DFT results

| compound | symmetry | case | functional | remark | result | experiment |
|---|---|---|---|---|---|---|
| HfSe2 | - | two-dimensional structure, +2.4% uniaxial strain in its plane, at right angles to a shortest lattice vector | HSE06@PBE | - | ionization energy 5.8 eV | - |
| L12 MgAg3 | No. 221 | +1.5% biaxial strain in the (001) plane | EAM (force field) | - | total energy per atom referenced to zero strain 0.977 meV atom⁻¹; avg. in-plane stress (+ = tension) 0.526 GPa | - |
| CdP2 | I4122 | +3% shear strain between [110] and [001] | r²SCAN | - | hole effective mass m_h* harmonically averaged over directions 0.541 m_e; total energy per atom referenced to zero strain 2.645 meV atom⁻¹; τ 1.256 GPa | - |
| trigonal HfSi3C4 | No. 156 | - | GFN1-xTB (tight binding) | doubtful | hole effective mass m_h* harmonically averaged over directions 3.569 m_e | - |
| CaBe2Ge2-type SrPt2As2 | - | - | RPBE+SOC | doubtful: the k-mesh, or the interpolation on it, may be too coarse | D(E) averaged from about 0.2 eV below to about 0.2 eV above E_F 0.579 states/eV per atom | - |
| ScNbO4 | P-4m2 | - | r²SCAN | doubtful | average electron effective mass 0.68 m_e | - |
| tetragonal Mn2Al2PbSi | No. 99 | - | LDA | - | mean atomic volume 15 Å^3/atom | - |
| hexagonal CdS | No. 186 | on the lattice of CdSe | PET-OMat-S (machine-learned potential) | - | frequency of the lowest Γ-point optical mode (negative values denote imaginary frequencies) 48.74 cm⁻¹ | - |
| hexagonal HgSnSeTe | No. 187 | - | r2SCAN+rVV10 | - | mean atomic volume 32 Å^3/atom | - |
| monoclinic La2ScLuO6 | No. 6 | +1% uniaxial strain along [001] | PBE | - | total energy per atom referenced to zero strain 0.485 meV atom⁻¹; stress along the uniaxial loading direction (positive for tension) 1.172 GPa | - |
| double perovskite Ba2FeMoO6 | - | at 3 GPa | PBE | - | lattice parameter a 8.075 angstrom; calculated density 6.591 g cm⁻³; mean nearest-neighbour distance 2.147 angstrom; minimum first-shell distance around O 1.953 angstrom; maximum distance from O to its first-shell neighbors 2.084 angstrom; volume strain ε_V -2.062 % | Ba2FeMoO6 (double perovskite, Fm-3m) at ambient pressure: a = 8.06 Å |
| rhombohedral ordered Mg0.5Zn0.5O | No. 166 | -2% uniaxial strain along [1-100] | PET-OMAD-S (machine-learned potential) | - | frequency of the lowest Γ-point optical mode (negative values denote imaginary frequencies) 161.8 cm⁻¹ | - |